Calculated properties

| Crystal | Case | Method | Remark | ΔE of ligand uptake [eV] |
|---|---|---|---|---|
| surface-fluorinated monoclinic HfO2(-111) (F coverage: 18.3 atoms/nm²) | reaction Hf(OCH3)2* + F* + CH3OH(g) → Hf(OCH3)3* + HF(g) at a top Hf atom (originally bonded to 6 F; already out on the surface, 6.3 Å from its lattice site), on a reconstructed surface, cell area 1.31 nm² | ωB97M-V//r2SCAN+rVV10 | not checked against measurements; includes a rearrangement of the surface; the surface has many rebuilt forms, and lower ones may exist; the surface is metastable, as it has a lower form | 0.17 |
| α-AlF3(01-12) at its sixfold site | reaction AlI2* + F* + HI(g) → AlI3* + HF(g) at a top Al atom (originally bonded to 6 F), 1.92 nm² cell | RPBE//r2SCAN+rVV10 | not checked against measurements; a state may be metastable | 1.55 |
| CuCl(110) surface | reaction Cu* + Cl* + HI(g) → CuI* + HCl(g) at a top Cu atom (originally bonded to 3 Cl), periodic surface cell, 1.60 nm² in area | rev-vdW-DF2//r2SCAN+rVV10 | not checked against measurements; the whole slab distorted, so it may not be the real surface | -0.54 |
| fluorinated (111)-oriented slab of bixbyite Y2O3 with 3.1 × 10¹⁴ fluorine atoms per cm² | reaction Y* + F* + Ga(NMe2)3(g) → Y(NMe2)* + GaF(NMe2)2(g) at a top Y atom (originally bonded to 3 O and 3 F), periodic surface cell, 1.94 nm² in area | rev-vdW-DF2//r2SCAN+rVV10 | not checked against measurements | 1.32 |
| CuCl2(001) | reaction Cu* + dmpe(g) → Cu(dmpe)* (dmpe = 1,2-bis(dimethylphosphino)ethane) at a top Cu atom (originally bonded to 4 Cl), 1.67 nm² cell | r2SCAN+rVV10 | not checked against measurements; a lower magnetic state may exist; a state may be metastable | -1.63 |
| fluorine-terminated rutile SnO2(110) at 9.3 F nm⁻² | reaction Sn* + NH3(g) → Sn(NH3)* at a top Sn atom (originally bonded to 5 O and 1 F), periodic surface cell, 1.29 nm² in area | HSE06-D3(BJ)//r2SCAN+rVV10 | not checked against measurements; a state may be metastable; sensitive to the slab's thickness | -0.99 |
| HfOF2 in amorphous form | reaction Hf* + F* + SiH4(g) → HfH* + SiH3F(g) at a top Hf atom (originally bonded to 6 F), periodic surface cell, 1.39 nm² in area | rev-vdW-DF2//r2SCAN+rVV10 | not checked against measurements; one site of one small amorphous model | 1.02 |
| clean (110) facet of rutile-structured TiO2 | reaction Ti(OiPr)* + iPrOH(g) → Ti(OiPr)2* + H* (on O) at a top Ti atom (originally bonded to 5 O), periodic surface cell, 1.15 nm² in area | ωB97M-V//r2SCAN+rVV10 | not checked against measurements; a state may be metastable; sensitive to the slab's thickness | -0.05 |
| sixfold-coordinated site on GaF3(01-12) | reaction Ga* + F* + H(Me2amd)(g) → Ga(Me2amd)* + HF(g) (Me2amd = N,N'-dimethylacetamidinate) at a top Ga atom (originally bonded to 6 F), periodic surface cell, 2.01 nm² in area | r2SCAN+rVV10 | not checked against measurements | -1.57 |
| ZrF4 in amorphous form | reaction Zr(OCH3)2* + F* + CH3OH(g) → Zr(OCH3)3* + HF(g) at a top Zr atom (originally bonded to 6 F), periodic surface cell, 1.39 nm² in area | RPBE//r2SCAN+rVV10 | not checked against measurements; a state may be metastable; one site of one small amorphous model | 0.73 |
| FeCl2(10-14) surface | reaction Fe* + Cl* + CH4(g) → Fe(CH3)* + HCl(g) at a top Fe atom (originally bonded to 5 Cl), periodic surface cell, 1.50 nm² in area | r2SCAN+rVV10 | not checked against measurements | 2.46 |
| YF3(010) surface | reaction Y* + CO(g) → Y(CO)* at a top Y atom (originally bonded to 8 F), periodic surface cell, 1.66 nm² in area | RPBE//r2SCAN+rVV10 | not checked against measurements | -0.03 |